low-cristobalite SiO₂(101) (single-silanol coverage: 4.9 nm⁻²), band of the bend of OH bonded to Hf and Si (mixed with the bend of OH bonded to Si; motion of the slab's own bonds; 2 modes per cell) at the reacting site after the step Hf-O-H* + SiH3(NiPr2) → Hf-O-SiH3* + HNiPr2 (earlier: HfCl4 binds at O-H and loses Cl as HCl, then H2O replaces the grafted group's Cl with OH, releasing HCl (three times)), lateral cell size 1.6 nm²
functional: r²SCAN+rVV10
remark: the product may have lower forms
contribution of the assigned motion to the band: 39 %

Si(001)-(2×1) surface terminated with hydrogen except at the reaction site, band of the umbrella of GeH3 bonded to Si (mixed with the umbrella of GeH3 bonded to Ge; one mode per cell) at the reacting site after the step Ge2H6(g) → GeH3* + GeH3* (at neighbouring atoms of two dimers in one row (bare Si and bare Ge)), lateral cell size 2.4 nm²
functional: r²SCAN+rVV10
remark: the product may have lower forms
contribution of the assigned motion to the band: 56 %